Computed values

Q: What does PBEsol+D3(BJ) give for CdI2-type silicon disulfide (uniaxial [112̄0] strain of +1%, laterally clamped)?
A: The wavenumber of the lowest-lying optical phonon at the Brillouin zone centre (negative if imaginary) is 249.4 1/cm.

Task: estimate the PBEsol result for Ag₈SF₆ (R3̄) (under biaxial strain of +1.5% in the (101̄0) plane).
Answer: wavenumber of the lowest-lying optical phonon at the Brillouin zone centre (negative if imaginary) 29.51 1/cm

Task: estimate the PET-OMAD-S (machine-learned potential) result for TaZr₅Si₄ (P4/m).
Answer: wavenumber of the lowest-lying optical phonon at the Brillouin zone centre (negative if imaginary) 102.0 1/cm

Task: estimate the PBEsol result for PtCo₂Ti (P4/mmm) (under biaxial strain of -0.75% in the (001) plane) (remark: doubtful: the cells may be in different spin or electronic states, so their differences needn't come from the stated change).
Answer: wavenumber of the lowest-lying optical phonon at the Brillouin zone centre (negative if imaginary) 167.2 1/cm